We ran DD-RSH-CAM on an interstitial aluminum atom (Al(i)) in α-quartz SiO2 (remark: a lower state may be missing; a charge may not be stable; the host's gap may be too wide; this method missed its lab check) and found that its (1-/2-) level relative to the valence band maximum is 10.67 eV, its (1-/2-) level's depth below the conduction band minimum is 0.25 eV, its (2-/3-) level relative to the valence band maximum is 10.74 eV and its (2-/3-) level's depth below the conduction band minimum is 0.18 eV.
We ran r²SCAN on H at the Σ3 symmetric tilt boundary with (112) boundary plane and [1-10] tilt axis in fcc Ir (1 solute atom per 0.72 nm²) (remark: this method missed its lab check) and found that its minimum segregation energy over all sites, relative to an interstitial site in bulk Ir (negative if bound) is -0.71 eV.
We ran r2SCAN+rVV10//rev-vdW-DF2 on C2H5* → CH3CH* + H* on the Si-terminated (10-11) surface of hexagonal MoSi2 (remark: the same calculation in rev-vdW-DF2 missed its lab check) and found that its E_a from the adsorbed reactant is 0.84 eV.
When an As dangling bond with two Ga and one Al back bonds near the interface between Al2O3 and As-terminated GaAs(001) (1.0 Å into the GaAs from interface 2, the lower As-terminated (001) face of GaAs against Al2O3, total charge 0, reaction: among the atoms of As• + HF, a step that breaks As-H and Al-F and forms As-H and Al-F) is calculated with r2SCAN+rVV10 (remark: one path at one site in one model; a more direct path may be much lower; an end point may not be fully relaxed; more than one step, with one saddle converged; not checked against measurements), the energy of the transition state relative to the neutral passivated site alone and a free H atom is -1.17 eV.